Simulation summary

Within HSE06, SrAlF6 (space group Fm-3m) (+2.4% biaxial strain in the (001) plane) is found to have a calculated electronic band gap of 0.00 eV.
Within r2SCAN, Sr2Al2Si2PN5 (space group P1) is found to have a lowest optical-branch frequency at the BZ center (negative for an imaginary mode) of 97.27 cm^-1, a one-third of the trace of the high-frequency dielectric tensor of 5.318 and a polarization-averaged long-wavelength refractive index of 2.306.
Ga4AsBi3 (space group R3m) was studied in SevenNet-l3i5 (machine-learned potential), where its mean atomic volume equals 31.0 Å^3/atom.
Within r2SCAN, LiAg3 (space group Pm-3m) (remark: without LO-TO splitting) is found to have an ω_max(Γ) of 294 cm^-1.
Within PBEsol, TaVSi2 (space group P2/m) is found to have a N(E) within ~0.2 eV of EF of 0.611 states/eV per atom, a Fermi-surface average of vF of 4.961 10⁵ m/s, a modulus of rigidity (Hill average) of 77.96 GPa, a Young's modulus (Voigt–Reuss–Hill average) of 205.3 GPa, a Hill-averaged Poisson ratio of 0.317 and a vL (polycrystal) of 5.852 km s⁻¹.
InAl3BSb5 (space group R3m) was studied in PET-OMat-S (machine-learned potential), where its mean atomic volume equals 29.0 Å^3/atom.
Sc2Hf2BiSb (space group I4mm) was studied in PET-OMat-S (machine-learned potential), where its elastic stiffness constant C44 equals 25.25 GPa, its Hill-averaged Poisson ratio equals 0.333, its vL (polycrystal) equals 3.671 km s⁻¹, its aggregate shear-wave velocity VS equals 1.836 km s⁻¹ and its Debye temperature (elastic) equals 214.1 K.
W2TaMo3 (space group Cmm2) was studied in r2SCAN, where its crystallographic density Dx equals 14.40 g/cm^3, its average nearest-neighbor distance equals 2.725 Å, its cell length a equals 3.177 Å, its unit-cell edge length b equals 4.515 Å, its c-axis length equals 13.45 Å and its mean first-shell distance ⟨R⟩ for the W site equals 2.870 Å.
MnIn (space group P6/mmm) (+2% [11-20] uniaxial strain, lateral dimensions fixed) was studied in PBEsol, where its lowest optical-branch frequency at the BZ center (negative for an imaginary mode) equals 39.70 cm^-1.
Within PBEsol, HfZrMoCu (space group F-43m) (with the lattice vectors of HfZrMoIr) is found to have a N(E) within ~0.2 eV of EF of 0.706 states/eV per atom, a Fermi-surface average of vF of 4.235 10⁵ m/s, a ħω_p (directional average) of 4.815 eV and a direction-averaged ρλ of 10.12 10⁻¹⁶ Ω m².
BaIrH6 (space group R-3m) was studied in PBEsol, where its N(E) within ~0.2 eV of EF equals 0.681 states/eV per atom, its spin polarisation in the vicinity of the Fermi level equals -80.36 % and its largest on-site spin moment equals 0.368 Bohr magnetons.
Within TPSS, Zr3Bi (space group P63/mmc) is found to have a formation energy from the elements of -0.24 eV atom⁻¹.